## Li-Si co-doped wurtzite GaN with 2.08% Li and 4.17% Si on the cation sites, cell relaxed to zero stress, single Ga45Si2LiN48 SQS, lowest-energy polarization inversion path found with no imposed uniformity, 48 f.u.
HSE06 on r²SCAN+rVV10 geometries results
remark: not checked against measurements
ferroelectric switching barrier: 106.6 meV per formula unit

## Mg-Hf co-doped wurtzite AlN with 8.33% Mg and 8.33% Hf on the cation sites, (0001) layer under equibiaxial strain of +3%, one Al40Mg4Hf4N48 special quasi-random cell, domain-wall-free polarity inversion through the h-BN-like layered structure
LDA results
remark: not checked against measurements
ferroelectric switching barrier: 102.3 meV per formula unit
end-point energy difference of the switching path (final minus initial) at fixed dopant arrangement: 0.0 meV per formula unit
half of the polarisation reversal 2P_s along the c-axis: 105.9 μC/cm2

## Mg-Zr co-doped wurtzite AlN with 16.7% Mg and 16.7% Zr on the cation sites, (0001) layer under equibiaxial strain of -3%, one Al32Mg8Zr8N48 special quasi-random cell, domain-wall-free polarity inversion through the h-BN-like layered structure
PBEsol results
remark: not checked against measurements
ferroelectric switching barrier: 436.0 meV per formula unit
end-point energy difference of the switching path (final minus initial) at fixed dopant arrangement: -4.8 meV per formula unit
half of the polarisation reversal 2P_s along the c-axis: 131.9 μC/cm2

## polar orthorhombic Hf0.5Zr0.5O2 (space group Pca2_1) with 6.25% of the cations replaced by Mg and 6.25% by W, zero stress, single Hf14Zr14Mg2W2O64 SQS, homogeneous polarization switching via Pbcm, O ions crossing the cation planes
PBEsol results
remark: not checked against measurements
ferroelectric switching barrier: 137.1 meV per formula unit
end-point energy difference of the switching path (final minus initial) at fixed dopant arrangement: 2.4 meV per formula unit
half of the polarisation reversal 2P_s along the c-axis: 68.6 μC/cm2

## polar orthorhombic (Pca21) HfO2 with Sc on 12.5% of the cation sites and compensating vacancies on 3.12% of the O sites, (001) epitaxial film, biaxial strain of 0%, alloy modelled by one Hf28Sc4O62 SQS, spatially uniform switching where the spacer layers turn polar and the polar layers turn into spacers
HSE06 on r²SCAN+rVV10 geometries results
remark: not checked against measurements
ferroelectric switching barrier: 54.3 meV per formula unit

## Mg-Hf co-doped wurtzite AlN with 16.7% Mg and 16.7% Hf on the cation sites, (0001) layer under equibiaxial strain of +3%, one Al32Mg8Hf8N48 special quasi-random cell, domain-wall-free polarity inversion through the h-BN-like layered structure
PBEsol results
remark: not checked against measurements
ferroelectric switching barrier: 60.1 meV per formula unit
end-point energy difference of the switching path (final minus initial) at fixed dopant arrangement: -6.3 meV per formula unit
half of the polarisation reversal 2P_s along the c-axis: 91.7 μC/cm2

## polar orthorhombic (Pca21) ZrO2 with Eu on 6.25% of the cation sites and compensating vacancies on 1.56% of the O sites, zero stress, single Zr30Eu2O63 SQS, homogeneous polarization switching via Pbcm, O ions crossing the cation planes
HSE06 on r²SCAN+rVV10 geometries results
remark: not checked against measurements
ferroelectric switching barrier: 177.4 meV per formula unit

## Be-Ge co-doped wurtzite GaN with 12.5% Be and 12.5% Ge on the cation sites, cell relaxed to zero stress, single Ga36Be6Ge6N48 SQS, lowest-energy polarization inversion path found with no imposed uniformity, 48 f.u.
PBEsol results
remark: not checked against measurements
ferroelectric switching barrier: 95.6 meV per formula unit